RPBE-D3//r²SCAN+rVV10 run on SO₂Cl₂ on α-cristobalite SiO₂(101) with 4.9 single silanols per nm², coverage 0.61 per nm², intact (remark: the same calculation in r2SCAN+rVV10 missed its lab check) finished: E_slab+ads − E_slab − E_ads,free = -0.37 eV